{"compound": "Pd(111) deposited on Si-terminated A15-type V3Si(111)", "method": "r²SCAN+rVV10", "remark": "this method failed its lab check", "work of separation [J m-2]": 4.65, "work of adhesion (capped at twice the metal surface energy) [J m-2]": 3.78, "Young–Dupré contact angle [degrees]": 0}
{"compound": "orthorhombic Sr3SiO(010)/cubic KHgF3(100) interface", "method": "r²SCAN+rVV10", "work of separation [J m-2]": 3.52, "minimum atom–atom distance between film and substrate [Å]": 2.29, "interface dipole potential [eV]": -1.54}
{"compound": "Pnma CuSbS2(001) on R-3m Ge4As2Te7(0001)", "method": "r²SCAN+rVV10", "work of separation [J m-2]": 0.36, "minimum atom–atom distance between film and substrate [Å]": 3.47, "interface dipole potential [eV]": 0.00}
{"compound": "orthorhombic AgCu2PS4(010)/cubic SrTiO3(100) interface", "method": "r²SCAN+rVV10", "work of separation [J m-2]": 0.54, "minimum atom–atom distance between film and substrate [Å]": 1.79, "interface dipole potential [eV]": 1.47}
{"compound": "Cu3Au(111) on Ca-ended CaZrO3(010) (orthorhombic perovskite structure)", "method": "r²SCAN+rVV10", "remark": "this method failed a lab check: a work of adhesion's change between two substrates", "work of separation [J m-2]": 1.00, "work of adhesion (capped at twice the metal surface energy) [J m-2]": 1.00, "Young–Dupré contact angle [degrees]": 113}
{"compound": "rhombohedral InSe(0001)/tetragonal InGaSb2(100) [zincblende (110)] interface", "method": "r²SCAN+rVV10", "work of separation [J m-2]": 0.19, "minimum atom–atom distance between film and substrate [Å]": 3.48, "interface dipole potential [eV]": 0.07}
{"compound": "Os(0001) deposited on Ta-terminated TaN(10−12) (tungsten carbide type)", "method": "r²SCAN+rVV10", "work of separation [J m-2]": 4.99, "work of adhesion (capped at twice the metal surface energy) [J m-2]": 4.99, "Young–Dupré contact angle [degrees]": 68, "metal–substrate distance [Å]": 1.79}
{"compound": "cubic La2Hf2O7(110)/cubic InAs(110) interface", "method": "r²SCAN+rVV10", "work of separation [J m-2]": 0.51, "minimum atom–atom distance between film and substrate [Å]": 2.12, "interface dipole potential [eV]": -0.89}